Calculated properties

pristine tungsten (110) substrate, surface W atom (bonded to H and 10 W, and to Si of the adsorbate; level with the adsorbate-free surface's top heavy atom; one of 2 alike) beside intact adsorbed SiH2Cl2, adsorption density 0.88 nm⁻²
functional: RPBE ΔSCF on r²SCAN+rVV10 geometries
remark: its lab check passed, but had no case like this; at best metastable, as a reacted form is lower
W 4f7/2 BE (vs. EF, one-point calibration to experiment): 31.09 eV
W 4f7/2 chemical shift referenced to the substrate's own W 4f7/2 line: -0.30 eV